Simulation summary

r2SCAN meta-GGA run on epsilon-VO(PO4) (space group Cc) finished: formation energy per atom = -2.44 eV atom⁻¹; vs measured: VO(PO4) (phase not stated): formation enthalpy = -1658.5 kJ/mol (298 K)
HSEsol run on ZrLiCsS3 (space group #63) finished: formation energy per atom = -1.69 eV atom⁻¹
r²SCAN+rVV10 run on Dy9S8F11 (space group #194) finished: formation energy per atom = -3.55 eV atom⁻¹
r²SCAN+rVV10 run on In3ZnAsS4 (space group #1) finished: formation energy per atom = -0.69 eV atom⁻¹
r2SCAN meta-GGA run on MgSi2O5 (space group #37) finished: formation energy per atom = -3.00 eV atom⁻¹
r²SCAN+rVV10 run on ZrPbTl2Se4 (space group #121) finished: formation energy per atom = -0.85 eV atom⁻¹
r2SCAN meta-GGA run on alpha-lithium aluminate finished: formation energy per atom = -2.97 eV atom⁻¹; vs measured: LiAlO2 (phase not stated): formation enthalpy = -1190 kJ/mol (298 K)
HSEsol run on BeMg3S4 (space group #215) finished: formation energy per atom = -1.43 eV atom⁻¹
r²SCAN+rVV10 run on Ti2HfB6 (space group #191) finished: formation energy per atom = -1.10 eV atom⁻¹
r2SCAN meta-GGA run on Ag7ScAs (space group #129) finished: formation energy per atom = -0.27 eV atom⁻¹
r2SCAN meta-GGA run on Al3Te5 (space group #14) finished: formation energy per atom = -0.44 eV atom⁻¹
r²SCAN+rVV10 run on AuSi2P3 (space group #9) finished: formation energy per atom = -0.17 eV atom⁻¹
r2SCAN meta-GGA run on Pa2BeB10 (space group P4/mmm) finished: formation energy per atom = -0.49 eV atom⁻¹
r²SCAN+rVV10 run on SnLuCa2N (space group #123) finished: formation energy per atom = -1.18 eV atom⁻¹
r2SCAN meta-GGA run on Sc2LiO3 (space group #12) finished: formation energy per atom = -3.18 eV atom⁻¹
PBE0 run on TaLiCs2O4 (space group #29) finished: formation energy per atom = -2.35 eV atom⁻¹